Calculated properties

hybrid DFT (HSE06) gives the Ga_Al–V_N pair in AlN (charge 0, spin 1/2, about C1 symmetry, nucleus: N with 4 Al at 1.88 to 1.90 Å, 4.79 Å from the atom with the most spin) a net p spin on the atom (in its PAW sphere) of 0.022 electrons.
hybrid DFT (HSE06) gives Al on Hf's site next to Zr on Hf's site in monoclinic HfO2 [P21/c] (charge 0, spin 1/2, about C1 symmetry, nucleus: O with 1 Al at 2.12 Å and 2 Hf at 2.29 Å, with the most spin) (remark: a lower, rearranged state exists) a net p spin on the atom (in its PAW sphere) of 0.694 electrons.
hybrid DFT (HSE06) gives La on Al's site next to Zr on Al's site in α-Al2O3 [R-3c] (charge +2, spin 1/2, about C1 symmetry, nucleus: O with 4 Al at 1.88 to 2.24 Å and 1 O at 2.09 Å, with the most spin) a net p spin on the atom (in its PAW sphere) of 0.449 electrons.